With r2SCAN, we obtain for O vacancy with 2 added H atoms near the amorphous HfO2/amorphous In2O3 interface (2.0 Å deep in a-HfO2, measured from interface 1) (remark: one site in one model; includes a wider rearrangement of the stack; a lower structure may be missing; the passivant doesn't stay bonded at the defect; not checked against measurements) a binding energy (positive if bound) relative to 2 separate atoms of interstitial H 5.4 Å into the amorphous HfO2 (Fermi level at the VBM of amorphous In2O3) of 0.59 eV and a binding energy (positive if bound) relative to 2 separate atoms of interstitial H 5.4 Å into the amorphous HfO2 (Fermi level at the CBM of amorphous In2O3) of 0.59 eV.